Calculated properties

compound & space group & system & functional & remark & ionization potential [eV] & lab value \\
\hline
ordered Cd$_{0.5}$Zn$_{0.5}$Se & R3m & (11-20) face, 8.3 Å film & AM05 & - & 5.8 & - \\
ordered Mg$_{0.5}$Cd$_{0.5}$O & P4/mmm & (110) face, 9.2 Å film & HSE06@PBE & - & 5.4 & - \\
Rb2K3Cl5 & C2/m & (010) surface, 10.7 Å film & DFT (PBE) & - & 5.5 & - \\
stishovite (silica) & P4$_{2}$/mnm & (001) face, 6.7 Å film & HSE06@PBE & - & 8.2 & SiO2 (amorphous): ionisation energy 9.4 eV \\
NaBiSSe & R3m & (11-20) face, 4.1 Å film & AM05 & - & 4.6 & - \\
wurtzite beryllium oxide & P6$_{3}$mc & (11-20) face, 5.4 Å film & DFT (PBE) & - & 7.1 & - \\
CuPt-ordered Ga$_{0.5}$Al$_{0.5}$As & - & (11-20) face, 4.0 Å film & DFT-LDA & - & 5.5 & - \\
clausthalite (lead selenide) & - & (110) face, 8.8 Å film & DFT (PBE) & - & 4.7 & - \\
sinoite (disilicon dinitride oxide) & - & (110) face, 18.9 Å film & r2SCAN meta-GGA & - & 6.9 & - \\
InGa4P5 & Imm2 & (100) surface, 4.0 Å film & HSE06@PBE & - & 6.0 & - \\
CaZnBiF & P4/nmm & (100) face, 8.4 Å film & DFT-LDA & - & 2.9 & - \\
Bi$_{2}$InSbTe$_{6}$ & - & neutral tellurium vacancy (site 5 of 6) in a sheet, 20-atom cell & LAK & doubtful & 4.6 & - \\